DFT results

At the r2SCAN meta-GGA level, Sc₃Si (Cmcm) shows a cell volume per atom of 21.9 A^3/atom. According to HSE06 hybrid DFT, Ti₃SiO₈ (P2₁/c) has a calculated smallest direct gap of 3.33 eV, a crystal density of 4.30 g/cc and an E_hull (compound itself excluded from the hull) of 104 meV atom⁻¹.